[DFT (r2SCAN)] Si3CO8 (space group C2): bulk modulus = 64 GPa